First-principles data

At the r²SCAN level, FeSeS in P213 shows a Fe 3d orbital occupancy per atom of 6.9, an occupied Fe 3d band centre relative to the VBM of -0.91 eV, a Se 4p orbital occupancy per atom of 4.2, an occupied Se 4p band centre relative to the VBM of -4.05 eV, a S 3p orbital occupancy per atom of 4.4 and an occupied S 3p band centre relative to the VBM of -4.32 eV.

At the r2SCAN+rVV10 level, Ta5S8 (tantalum sulfide) in P312, No. 149 shows an E_f of -1.24 eV per atom.

According to r2SCAN+rVV10, CuIn5Se8 in C2 has a m_h* (∥ a) of 0.40 m₀, a hole effective mass along b of 1.4 m₀ and a hole effective mass along c of 6.1 m₀.

At the r²SCAN level, VRhPt14 in P4/mmm shows a V-site μ_spin magnitude (incl. SOC) of 1.39 μB, a Rh-site μ_spin magnitude (incl. SOC) of 0.43 μB and a total spin magnetic moment with spin-orbit coupling of 0.75 μB per formula unit.

According to r²SCAN, Cs3AgCr2O8 in P-3m1 has a hull distance of 9 meV/atom, an energy of cohesion of 4.38 eV per atom and a density of 4.62 g cm⁻³.

According to r²SCAN, Rb3AgGe4 (rubidium silver germanide) in Pmmn, No. 59 has a m_e* of 0.58 m₀.

According to r2SCAN+rVV10 shifted to the HSE06 gap, Cs3ErY2S6 in C2/m has a long-wavelength index of refraction of 2.17, an ion-clamped dielectric constant of 4.70, an optical constant n at 589 nm of 2.26, a long-wavelength birefringence of 0.048, a birefringence at 589 nm of 0.060 and an Abbe value of 16.

At the r2SCAN shifted to the HSE06 gap level, PuTcF7 (plutonium technetium fluoride) in P21, No. 4 shows a long-wavelength index of refraction of 1.74, an ion-clamped dielectric constant of 3.03, an optical constant n at 589 nm of 2.01, a long-wavelength birefringence of 0.068, a birefringence at 589 nm of 0.235 and an E_onset (direct absorption, α = 1/μm) of 2.24 eV.

According to r²SCAN, MnRh5Se8 (manganese rhodium selenide) in F-43m, No. 216 has a computed band gap of 0.11 eV.

At the r²SCAN level, SrCuGa intermetallic in P213, No. 198 shows an E_f of -0.34 eV per atom.

At the r2SCAN+rVV10 level, CdSnBi2 intermetallic in Fm-3m, No. 225 shows an average net Bader charge per Cd atom of 0.16 e, an average net Bader charge per Sn atom of 0.13 e and an average net Bader charge per Bi atom of -0.15 e.

According to r²SCAN, Ag2PdCl4 (silver palladium chloride) in Cmce, No. 64 has a density-of-states mass of conduction electrons of 4.8 m₀, a conduction-band effective DOS at room temperature of 2.6e+20 cm^-3, an energy separation to the next conduction band of 0.00 eV, a hole effective mass of 1.2 m₀, an effective hole mass for density of states calculations of 1.4 m₀ and a 300 K effective density of valence-band states N_V of 4.1e+19 cm^-3.